Computed values

With rev-vdW-DF2, we obtain for substitutional Ta at the Mo site 1.5 Å below the Si-terminated Mo₃Si(110) surface a height of Ta relative to the top atomic plane of the clean surface of -1.48 Å, a displacement Δr of Ta from its nominal lattice site of 0.05 Å, a shortest d(Ta–Mo) of 2.47 Å, a shortest d(Ta–Si) of 2.67 Å, a QTAIM charge of Ta of 0.69 e and a greatest distance moved by a host atom of 0.03 Å. With rev-vdW-DF2, we obtain for a substitutional Ta impurity at a lattice site 4.2 Å beneath the (0001) surface of Ru a height of Ta relative to the top atomic plane of the clean surface of -4.18 Å, a displacement Δr of Ta from its nominal lattice site of 0.01 Å, a shortest d(Ta–Ru) of 2.69 Å, a QTAIM charge of Ta of 1.22 e and a greatest distance moved by a host atom of 0.06 Å. With rev-vdW-DF2, we obtain for Ta_Si in WSi₂(112) (tetragonal phase, Si termination, depth 4.4 Å) a height of Ta relative to the top atomic plane of the clean surface of -3.88 Å, a displacement Δr of Ta from its nominal lattice site of 0.54 Å, a shortest d(Ta–W) of 2.54 Å, a shortest d(Ta–Si) of 2.65 Å, a QTAIM charge of Ta of 0.85 e and a greatest distance moved by a host atom of 0.49 Å. Calculations on Ta in place of one Si atom in the top plane of the Si-terminated PtSi(011) surface (axes b < a < c, Ta relaxes off the site) with rev-vdW-DF2 (remark: a host atom moved far off its site) yield a height of Ta relative to the top atomic plane of the clean surface of -0.51 Å, a displacement Δr of Ta from its nominal lattice site of 1.00 Å, a shortest d(Ta–Pt) of 2.48 Å, a shortest d(Ta–Si) of 2.51 Å, a QTAIM charge of Ta of 1.24 e and a greatest distance moved by a host atom of 1.50 Å. Calculations on Ta_Sc in Al₃Sc(111) (Al/Sc-terminated, site depth 4.9 Å) with rev-vdW-DF2 yield a height of Ta relative to the top atomic plane of the clean surface of -4.94 Å, a displacement Δr of Ta from its nominal lattice site of 0.02 Å, a shortest d(Ta–Al) of 2.87 Å, a QTAIM charge of Ta of -0.50 e and a greatest distance moved by a host atom of 0.06 Å.